Computed values

Calculations on a neutral Ba-site vacancy (site 2 of 2) in Ba₃Ti₂PbO₉ (space group #164) (30-atom host supercell, chemical potentials taken from the elemental phases) with HSE (remark: doubtful: it includes the strain energy of another functional's geometry) yield an E_f of 10.5 eV. With GGA-PBEsol, we obtain for TiWO₃ (001) (space group #12) (thickness t = 13.3 Å) a surface energy per unit area of 1.0 J/m2.